Simulation summary

MgMnSi [P4/nmm], neutral vacancy on the magnesium sublattice, 24-atom simulation cell by MGGAC => density of states N(E) averaged over approximately E_F ± 0.4 eV 0.492 states/eV per atom, spin polarisation near the Fermi level -17.09 %, total magnetic moment per cell 19.52 Bohr magnetons, highest spin moment of any atom 2.662 Bohr magnetons
pyrite-type palladium(II) fluoride, palladium-site antimony, substituted fraction x = 1/8 by rMS-RPBEl => density of states N(E) averaged over approximately E_F ± 0.4 eV 0.468 states/eV per atom
Ti12Sn3Pb [Imm2] by SOGGA11 => density of states N(E) averaged over approximately E_F ± 0.4 eV 1.192 states/eV per atom
NbNiPt [Pmmn] by optB88-vdW => density of states N(E) averaged over approximately E_F ± 0.4 eV 0.681 states/eV per atom
PdCu4In [F-43m], Sn substituting for In, 1 in 4 by vdW-DF3-opt2 => density of states N(E) averaged over approximately E_F ± 0.4 eV 0.365 states/eV per atom
Mg4PbP2As2 [P4/mmm], arsenic-site silicon (4-fold site), substituted fraction x = 1/8 by AM05 => density of states N(E) averaged over approximately E_F ± 0.4 eV 0.453 states/eV per atom
In7AlPSb7 [Pm] by HSE06 => density of states N(E) averaged over approximately E_F ± 0.4 eV 0.348 states/eV per atom
Ca5Ir2Bi [Fmmm], neutral vacancy on the iridium sublattice, 32-atom simulation cell by LDA => density of states N(E) averaged over approximately E_F ± 0.4 eV 0.463 states/eV per atom
Ti6Co5Cu [Immm] by PBEsol (remark: doubtful: it relaxed to a cell whose proportions differ from the given one's by over 8%) => density of states N(E) averaged over approximately E_F ± 0.4 eV 1.124 states/eV per atom, spin polarisation near the Fermi level 11.72 %, highest spin moment of any atom 0.781 Bohr magnetons
BaMg5Al2 [Immm], aluminum-site zinc, substituted fraction x = 1/16 by HSE06 => density of states N(E) averaged over approximately E_F ± 0.4 eV 0.363 states/eV per atom
Nb3In [P4/mmm], indium-site mercury, substituted fraction x = 1/8 by r2SCAN+SOC => density of states N(E) averaged over approximately E_F ± 0.4 eV 0.620 states/eV per atom
Ti2WMoS8 [Imm2], neutral hydrogen interstitial defect, 24-atom simulation cell by r2SCAN+D3(BJ) (remark: doubtful: the average over energy may be far from the value at the Fermi level itself, and can even change the other way) => density of states N(E) averaged over approximately E_F ± 0.4 eV 0.262 states/eV per atom